| Formula | Symmetry | Method | net magnetization [Bohr magnetons per atom] |
|---|---|---|---|
| hexagonal Sr2CaCr6O12 | No. 174 | PBE+U | 0.86 |
| hexagonal BeCe2As2Te | No. 187 | GGA-PBEsol | 0.33 |